{"compound": "initially bare GaAs(110), after adsorbing 4.4 H per nm²", "system": "1.35 nm² cell", "method": "r2SCAN+rVV10", "mean Bader charge per added hydrogen atom bonded to 1 As [e]": -0.22, "mean H-As bond length for added H bonded to 1 As [Å]": 1.511}
{"compound": "initially bare anatase TiO2(001) surface at an adsorbed HF coverage of 0.8 nm⁻²", "system": "1.28 nm² cell", "method": "r2SCAN+rVV10", "remark": "a rebuilt layer, which a real surface needn't reach; the starting surface has a lower form", "mean Bader charge per added fluorine atom bonded to 2 Ti [e]": -0.72, "mean F-Ti bond length for added F bonded to 2 Ti [Å]": 2.014}
{"compound": "initially bare C-type (bixbyite) Y2O3(111) after HBr adsorption to a surface coverage of 6.2 per square nanometer", "system": "1.94 nm² cell", "method": "r2SCAN+rVV10", "remark": "a rebuilt layer, which a real surface needn't reach", "mean Bader charge per added bromine atom bonded to 3 Y [e]": -0.74, "mean Br-Y bond length for added Br bonded to 3 Y [Å]": 2.981}
{"compound": "initially bare α-Al2O3(1-102), after adsorbing 12.3 HF per nm²", "system": "1.22 nm² cell", "method": "r2SCAN+rVV10", "remark": "a rebuilt layer, which a real surface needn't reach", "mean Bader charge per added fluorine atom bonded to 1 Al [e]": -0.87, "mean F-Al bond length for added F bonded to 1 Al [Å]": 1.714}
{"compound": "initially bare α-quartz SiO2(0001), closed by siloxane bridges, after replacing 4.9 O per nm² by S", "system": "1.44 nm² cell", "method": "r2SCAN+rVV10", "mean Bader charge per added sulfur atom bonded to 2 Si [e]": -1.40, "mean S-Si bond length for added S bonded to 2 Si [Å]": 2.137}
{"compound": "pristine rutile GeO2(110) after substitution of 2 F for each of 5.6 O/nm²", "system": "1.07 nm² cell", "method": "r2SCAN+rVV10", "remark": "sensitive to the slab's thickness", "mean Bader charge per added fluorine atom bonded to 2 Ge [e]": -0.71, "mean F-Ge bond length for added F bonded to 2 Ge [Å]": 1.913}
{"compound": "initially bare Ru(10-10), after adsorbing 6.5 I per nm²", "system": "0.92 nm² cell", "method": "r2SCAN+rVV10", "remark": "its electronic state is in doubt; r2SCAN+rVV10's magnetism here may be an artefact", "mean Bader charge per added iodine atom bonded to 3 Ru [e]": -0.17, "mean I-Ru bond length for added I bonded to 3 Ru [Å]": 2.739}